## SnAg2Te2S (No. 9)
HSE06 hybrid DFT results
computed direct gap E_g^dir: 0.59 eV
computed band gap with SOC: 0.50 eV

## W3Gd2O12 (No. 60)
HSE06 hybrid DFT results
computed direct gap E_g^dir: 6.24 eV
computed band gap with SOC: 6.15 eV